First-principles data

TaP$_{2}$ [No. 12] was studied in r²SCAN+rVV10 (remark: only rough, in a semimetal), where its ratio of the second-greatest to the greatest of the three principal plasma energies equals 0.75.

BiSnTe$_{4}$ [No. 164] was studied in r²SCAN+rVV10 (remark: only rough, in a semimetal), where its ratio of the second-greatest to the greatest of the three principal plasma energies equals 1.

Within DFT-r2SCAN, CaW$_{2}$O$_{6}$ [No. 31] is found to have a ratio of the second-greatest to the greatest of the three principal plasma energies of 0.98, a mean ε2 of the transitions between bands from 800 to 2500 nm of 0.9, a mean absorption of a small sphere in water from 700 to 1350 nm of 8.4 μm² per μm³ and a mean absorption of a small sphere in water from 400 to 700 nm of 47.2 μm² per μm³.

Within DFT-r2SCAN, RbBa$_{3}$Bi$_{4}$O$_{12}$ [No. 229] is found to have a ratio of the second-greatest to the greatest of the three principal plasma energies of 1, a mean ε2 of the transitions between bands from 800 to 2500 nm of 1.1, a mean absorption of a small sphere in water from 700 to 1350 nm of 42.2 μm² per μm³ and a mean absorption of a small sphere in water from 400 to 700 nm of 7.9 μm² per μm³.